low-cristobalite SiO₂ (101) facet terminated by single silanols at 4.9/nm², C atom (in C8H20HfN2; bonded to 2 H, N and C; C-N 1.47 Å, C-C 1.53 Å; one of 3 alike) of the adsorbed product of the step O-Hf(NEt2)3* + H → O-Hf(NEt2)2* + HNEt2 (earlier: Hf(NEt2)4 binds at O-H and loses NEt2 as HNEt2), surface coverage 0.61 nm⁻²; PBEsol ΔSCF on r2SCAN+rVV10 geometries (remark: not checked against measurements; the product may have lower forms); core-level C 1s binding-energy shift (relative to C bonded to 2 H, N and C in gaseous Hf(NEt2)4, a mean over 8 such atoms): -0.17 eV